Simulation summary

| formula | symmetry | system | functional | remark | energy relative to the Pmmm order [meV/atom] |
|---|---|---|---|---|---|
| intermetallic Au₃AgBi₂In₂ | Cm | - | r2SCAN meta-GGA | doubtful: it includes the strain energy of another functional's geometry | -90.40 |
| ordered Ta₂.₅Nb₂.₅Mn | Pmm2 | Pmm2 order with 41% unlike pairs | optB88-vdW | doubtful: it includes the strain energy of another functional's geometry | -2.917 |
| intermetallic NiPdIn₂ | Pmmm | P4/mmm order | HSE12s | doubtful: it includes the strain energy of another functional's geometry | 15.60 |
| intermetallic Ta₄VW | Pmma | - | LAK | doubtful: it includes the strain energy of another functional's geometry | -3.464 |